Calculated properties

Within PET-MAD-S 1.6 (machine-learned potential), the (100) surface plane of Pb$_{4}$SnSe$_{5}$ (I4/mmm, tetragonal) (8.8 Å thick film) is found to have a surface energy γ of 0.26 J/m^2. Cd substituting for In (site 2 of 6) in In6AlAs7 (P1) (1 in 12) was studied in r2SCAN, where its computed maximum bandgap in the neighbourhood of the Fermi energy equals 0.357 eV and its computed highest occupied to lowest unoccupied eigenvalue gap equals 0.000 eV. Within HSE06@PBE, HfSnO4 (F-43m) is found to have a computed maximum bandgap in the neighbourhood of the Fermi energy of 5.485 eV and a computed highest occupied to lowest unoccupied eigenvalue gap of 5.485 eV. MgZn$_{3}$S$_{3}$Se (Cm, monoclinic) was studied in PBEsol, where its mean atomic volume equals 20.8 Å3/atom. SnSi (Cmc2$_{1}$, orthorhombic) was studied in PBEsol, where its density ρ equals 4.528 g/cm³, its ⟨d$_{NN}$⟩ equals 2.592 Å, its mean bond length at the Si site for 4-fold coordination equals 2.595 Å and its mean bond length at the Sn site for 4-fold coordination equals 2.595 Å. The (001) surface plane of orthorhombic MoGe$_{2}$ (17.1 Å thick film) was studied in MACE-MPA-0 (machine-learned potential), where its surface energy γ equals 1.96 J/m^2. A neutral Si vacancy in SiC (Imm2) (under +2.25% of biaxial strain in the (110) plane, 32-atom cell) was studied in WC, where its total spin moment per cell equals 2 Bohr magnetons and its largest single-site spin moment (m$_{max}$) equals 0.460 Bohr magnetons. Fe$_{2}$PtNi (P4/mmm, tetragonal) was studied in EAM (force field), where its stiffness matrix element C44 equals 85.29 GPa and its Poisson's ratio (Hill) equals 0.388. The (11$\bar{2}$0) surface plane of VN (P6$_{3}$/mmc, hexagonal) (4.1 Å thick film) was studied in PBE, where its workfunction equals 3.90 eV. Experimentally, VN (Fm-3m) has a work function of 3.56 eV. The (100) surface plane of LaCuSb$_{2}$ (P4/nmm, tetragonal) (4.3 Å thick film) was studied in PBE+D3, where its average DOS within approximately ±0.2 eV of the Fermi level equals 0.417 states/eV per atom. Al$_{2}$B$_{4}$P$_{5}$N (C222, orthorhombic) was studied in r²SCAN+rVV10 (remark: doubtful: it includes the strain energy of another functional's geometry), where its excess enthalpy over a mechanical mixture of I$\bar{4}$m2 AlB$_{2}$N$_{3}$ and I$\bar{4}$m2 AlB$_{2}$P$_{3}$ equals 285.7 meV per atom. Within PBEsol, neutral Sc$_{Al}$ in ScAlO$_{3}$ (R3c, rhombohedral) (pure-element reservoirs, 40-atom supercell) (remark: doubtful: it includes the strain energy of another functional's geometry) is found to have a ΔE$_{f}$ of -1.12 eV.